Ti occupying the Al sublattice at the Σ9 (221)[1-10] symmetric tilt boundary of CsCl-structured RuAl, 3.75 solute atoms per nm² by r²SCAN (remark: the solute's site lies off the boundary plane) => minimum Ti–Ru separation 2.54 Å, minimum Ti–Al separation 2.93 Å, Ti solute Bader net charge 1.49 e, GB expansion along the plane normal, referenced to the clean GB 0.04 Å